DFT results

a symmetry test for polarity (on r2SCAN's structure) gives Zr₅Mg₂O₁₂ in P1̄, no. 2 an intrinsic coercive electric field Ec of 0 MV/cm.